Computed values

TPSSh gives RaPdO₃ (space group P6₃mc, hexagonal) a calculated band gap of 2.61 eV. HSE gives WRu₂Pt (space group P4/mmm, tetragonal) a calculated band gap of 0.00 eV. HSE06+D3 gives Br₃F (space group Cmc2₁, orthorhombic) (under 2 GPa) a calculated band gap of 2.67 eV. PBE0-1/3 gives Ba2SeH2 (space group P-3m1) (on the lattice of Sr2SeH2) a calculated band gap of 4.01 eV. r²SCAN gives titanium orthosilicate (space group P2/c, monoclinic) a calculated band gap of 2.73 eV. optB88-vdW predicts that Ga₃NAs₂ (space group Imm2, orthorhombic) has a calculated band gap of 0.00 eV. r2SCAN-L gives MgCdZnTeSe₂ (space group Pm, monoclinic) a calculated band gap of 1.34 eV. PBEsol+DMFT gives Ba₂RuRhGe₂ (space group P4̄m2, tetragonal) (uniaxial strain ε = +0.5% along [100]) a calculated band gap of 0.00 eV. B3PW91 gives MgHg₃S₂Te₂ (space group R3m, rhombohedral) (under biaxial strain of +2% in the (0001) plane) a calculated band gap of 0.35 eV. HSE predicts that Zr3O2S (space group P63/mmc) has a calculated band gap of 0.00 eV. In the lab, Ta2O5 (phase not stated) shows a band gap of 3.9 eV. HSE gives tantala (space group Cmmm, orthorhombic) a calculated band gap of 3.65 eV. r²SCAN predicts that In2TlAl2Sb5 (space group Imm2) (at 6 GPa) has a calculated band gap of 0.74 eV. Experimentally, unstrained LaGaO3 (orthorhombic perovskite, Pnma) has a band gap of 4.4 eV. optB86b-vdW gives orthorhombic lanthanum gallate (under biaxial strain of -1.5% in the (001) plane) a calculated band gap of 3.69 eV. optPBE-vdW gives Cs₂AgTaSe₄ (space group Fddd, orthorhombic) (uniaxial strain ε = -1% along [010]) a calculated band gap of 2.14 eV. r²SCAN gives LaGaSe₂ (space group Pmn2₁, orthorhombic) a calculated band gap of 1.93 eV. HSE predicts that Cr₂IrAu₅ (space group I4/mmm, tetragonal) has a calculated band gap of 0.00 eV. When unstrained Ti3Al (P63/mmc) is measured, the band gap is 0 eV (metallic, no gap). HISS predicts that trititanium aluminide (space group I4/mmm, tetragonal) (constrained to the Ti₃In lattice) has a calculated band gap of 0.00 eV. r²SCAN gives Au2Cu2SnSb (space group I4mm) (-2% biaxial strain in the (001) plane) a calculated band gap of 0.00 eV. B3PW91 gives Al₃NP₂ (space group P3m1, trigonal) (under 5 GPa) a calculated band gap of 1.45 eV. HISS predicts that Ag₂ZnO₄ (space group I4₁/a, tetragonal) (constrained to the Ag₂CdO₄ lattice) has a calculated band gap of 2.58 eV. DFT-LDA gives Cs₂KRbAu₂P₂ (space group Pm, monoclinic) a calculated band gap of 0.59 eV. LAK predicts that BaB₂HfO₆ (space group R3̄, rhombohedral) has a calculated band gap of 5.61 eV. GGA-PBEsol predicts that TaRhCo (space group P6₃/mmc, hexagonal) (under biaxial strain of +3% in the (0001) plane, other dimensions fixed) has a calculated band gap of 0.00 eV. DFT-LDA predicts that WRu₃ (space group P4/mmm, tetragonal) has a calculated band gap of 0.00 eV. DFT-LDA predicts that GaAlN2 (space group P3m1) (+2.4% biaxial strain in the (10-10) plane) has a calculated band gap of 2.55 eV. DFT-LDA gives ZnGa₄As₄S (space group R3m, rhombohedral) a calculated band gap of 0.49 eV. HSE gives TiIrRuSn (space group I4̄m2, tetragonal) a calculated band gap of 0.00 eV. HSE predicts that OsGe (space group P213) has a calculated band gap of 0.97 eV. HISS predicts that Cd₄SnSe₅ (space group I4/mmm, tetragonal) has a calculated band gap of 0.00 eV. AM05 gives HfTi₃Ta₄Ge₄ (space group I4mm, tetragonal) a calculated band gap of 0.00 eV. rVV10 gives antimony tribromide (space group P1̄, triclinic) (under 1 GPa) a calculated band gap of 1.95 eV. M05 predicts that MgCd₂Se₃ (space group P3̄m1, trigonal) has a calculated band gap of 1.92 eV.